Calculated properties

Calculations on Nb1 O6 Pb2 Sc1 (Amm2) with PBEsol yield a formation energy of -2.39 eV per atom.
Calculations on Sb2SSe2 (P-3m1) with rev-vdW-DF2 yield a formation energy of -0.31 eV per atom.
Calculations on CaZrSeO6 (P312) with BEEF-vdW yield a formation energy of -2.10 eV per atom.
With PBEsol, we obtain for Fe3 Ni3 Pt2 (R3m) a formation energy of 0.01 eV per atom.
Calculations on C4 Ta3 V1 (Pm-3m) with MS2 yield a formation energy of -0.51 eV per atom.
With r2SCAN, we obtain for Ge3 Pt4 Si1 (Pm) a formation energy of -0.53 eV per atom.
Calculations on Nb2 S7 Te1 W2 (P3m1) with LDA (remark: doubtful: it includes the strain energy of another functional's geometry) yield a formation energy of -0.99 eV per atom.
Calculations on As1 Ge1 H1 Rb2 (P2₁/m) with PET-MAD-S 1.6 (machine-learned potential) yield a formation energy of -0.40 eV per atom.
Calculations on Ge3 Pb1 Si2 (C222₁) with LAK (remark: doubtful: it includes the strain energy of another functional's geometry) yield a formation energy of 0.18 eV per atom.
With RPA@r2SCAN, we obtain for Fe1 Hf2 In1 (P4/mmm) (remark: doubtful: it includes the strain energy of another functional's geometry) a formation energy of -0.17 eV per atom.
Calculations on Li₂RuO₃ (lithium ruthenate) (Immm) with r2SCAN yield a formation energy of -1.76 eV per atom.
With HSE06, we obtain for PbGeBr4 (C2) (remark: doubtful: it includes the strain energy of another functional's geometry) a formation energy of -0.82 eV per atom.